First-principles data

Within LAK + Boltzmann transport with a constant mean free path, intermetallic Li2CuSn2 (I4_1/amd) (r2SCAN-relaxed structure) (remark: the same calculation in r2SCAN missed its lab check) is found to have an ordinary Hall effect (OHE) coefficient in a weak a-axis magnetic field at 295 K (negative for electrons) of 6.25 ×10⁻¹⁰ m³/C, an initial slope dρ_H/dB of the ordinary Hall resistivity at 295 K for B ∥ c (negative if electron-like) of 2.33 ×10⁻¹⁰ m³/C and an ordinary R_H at 295 K (low-field limit, directional average, negative if electron-like) of 4.95 ×10⁻¹⁰ m³/C.